Computed values

Formula  Space group  Method  S–neighbour distance averaged over the 4 closest atoms [Å]
Cu₂CdGeSeS₃  P1, triclinic  DFT (r2SCAN)  2.350